* FeO (P42/mmc): GGA-PBEsol (remark: not the ground state) theoretical density 6.133 g/cm³, average nearest-neighbor distance ⟨dNN⟩ 1.887 Å, a-axis lattice constant 2.736 Å, cell length c 5.198 Å, average distance from the Fe site to its 4 nearest neighbors 1.887 Å; vs lab value: FeO (wüstite, Fm-3m): density 5.7 g/cm³
* Z phase (NbCrN), +2% uniaxial strain along [001], other dimensions held: HSE calculated electronic band gap 0.00 eV
* Sr2Ag2MgO2Se2 (#139): GGA-PBEsol (remark: doubtful) low-frequency dielectric constant 18.0
* Lu2CN2O2 (#194): HSE06+BSE (remark: doubtful) binding energy E_bind of the lowest momentum-direct exciton 0.704 eV, refractive index at 589 nm including excitonic effects 1.999